We ran LAK on r²SCAN geometries on a Ga atom (bonded to 4 O; 3.35 Å from the defect) at interstitial H (charge +1; as a hydroxyl; nearest metals Zn at 2.3 Å, Ga at 2.6 Å, Ga at 2.6 Å, Zn at 2.6 Å and Zn at 2.7 Å) in non-crystalline Ga-Zn oxide of metal composition Ga:Zn = 1:1 (remark: such values missed their lab check; a learned potential made the glass) and found that its quadrupole coupling C_Q of ⁷¹Ga is 12.5 MHz. When a Ga atom (neighbours O at 1.78, 1.82 and 1.88 Å; H at 1.67 Å; nearest metal Ga at 2.93 Å; 1.67 Å from the defect) at an O vacancy holding one H (charge +1; as H on metal; the missing O was bonded to 2 Ga; nearest metals Ga at 1.8 Å, Ga at 2.0 Å, Ga at 2.7 Å, In at 3.3 Å and In at 3.6 Å) in non-crystalline In-Ga oxide of metal composition In:Ga = 1:2 is calculated with LAK on r²SCAN geometries (remark: such values missed their lab check; a learned potential made the glass), the quadrupole coupling C_Q of ⁷¹Ga is 26.3 MHz and the field-gradient asymmetry η is 0.86. We ran r2SCAN meta-GGA on a Ga atom (bonded to 5 O; 3.91 Å from the defect) at interstitial H (charge -1; as a hydroxyl; nearest metals Ga at 2.5 Å, Ga at 2.5 Å, Ga at 2.5 Å, Zn at 2.6 Å and Ga at 3.2 Å) in non-crystalline Ga-Zn oxide of metal composition Ga:Zn = 5:1 (remark: such values missed their lab check; a learned potential made the glass; metals trap two of the electrons) and found that its quadrupole coupling C_Q of ⁷¹Ga is -6.8 MHz and its field-gradient asymmetry η is 0.83. We ran HSE06 on r²SCAN geometries on a Ga atom (with a share of the trapped electrons; neighbours O at 1.86, 1.87 and 2.05 Å; nearest metal Zn at 2.40 Å; 2.12 Å from the defect) at an O vacancy with one H 2.5 Å away (charge -1; as H on metal; the missing O was bonded to 2 Ga and 2 Zn; the metals nearest to the vacant site are Zn at 1.6 Å, Ga at 2.1 Å, Ga at 2.2 Å, Zn at 2.4 Å and Ga at 3.6 Å) in amorphous Ga-Zn oxide (Ga:Zn = 2:1) (remark: such values missed their lab check; a learned potential made the glass; metals trap two of the electrons) and found that its quadrupole coupling C_Q of ⁷¹Ga is 34.8 MHz and its field-gradient asymmetry η is 0.51. We ran HSE06 on r²SCAN geometries on a Ga atom (bonded to 4 O; 3.85 Å from the defect) at an O vacancy holding one H (charge +1; as H on metal; the missing O was bonded to 3 Ga; nearest metals Ga at 1.9 Å, Ga at 1.9 Å, Ga at 2.2 Å, Ga at 3.2 Å and Ga at 3.4 Å) in amorphous Ga2O3 (remark: such values missed their lab check; a learned potential made the glass; the sign means little, as η is near 1) and found that its quadrupole coupling C_Q of ⁷¹Ga is -17.0 MHz. We ran r²SCAN with semicore states on a Ga atom (bonded to 5 O at 1.88 to 2.05 Å) in non-crystalline In-Ga oxide of metal composition In:Ga = 1:5 (defect-free quenched configuration #8) (remark: such values missed their lab check; a learned potential made the glass; the sign means little, as η is near 1) and found that its quadrupole coupling C_Q of ⁷¹Ga is 8.8 MHz. We ran LAK on r²SCAN geometries on a Ga atom (bonded to 5 O; 3.81 Å from the defect) at an O vacancy holding one H (charge +1; as H on metal; the missing O was bonded to 1 In and 2 Ga; nearest metals Ga at 1.8 Å, In at 2.2 Å, Ga at 2.5 Å, Ga at 3.4 Å and Ga at 3.8 Å) in amorphous indium gallium zinc oxide with an atomic ratio of In:Ga:Zn = 2:3:1 (remark: such values missed their lab check; a learned potential made the glass) and found that its quadrupole coupling C_Q of ⁷¹Ga is 22.9 MHz. We ran HSE06 on r²SCAN geometries on a Ga atom (bonded to 4 O; 2.85 Å from the defect) at an O vacancy with one H 3.7 Å away (charge -1; as H on metal; the missing O was bonded to 1 In and 2 Ga; the metals nearest to the vacant site are In at 1.5 Å, In at 2.0 Å, In at 2.4 Å, In at 3.3 Å and Ga at 3.3 Å) in amorphous In-Ga oxide (In:Ga = 1:1) (remark: such values missed their lab check; a learned potential made the glass; it may ionize in a larger cell; metals trap two of the electrons, and in HSE06 such forms are almost never as stable as charge +1) and found that its quadrupole coupling C_Q of ⁷¹Ga is -25.8 MHz. We ran r2SCAN meta-GGA on a Ga atom (with a share of the trapped electrons; neighbours O at 1.86, 1.86 and 1.95 Å; nearest metal In at 2.59 Å; 3.9 Å from the defect) at interstitial H (charge -1; as a hydroxyl; nearest metals Ga at 2.5 Å, Zn at 2.5 Å, Ga at 2.5 Å, Ga at 2.5 Å and Ga at 2.7 Å) in amorphous In-Ga-Zn oxide (In:Ga:Zn = 1:4:1) (remark: such values missed their lab check; a learned potential made the glass; metals trap two of the electrons, and in HSE06 such forms are almost never as stable as charge +1; includes a lasting rearrangement of the glass; the sign means little, as η is near 1) and found that its quadrupole coupling C_Q of ⁷¹Ga is 24.9 MHz and its field-gradient asymmetry η is 0.89.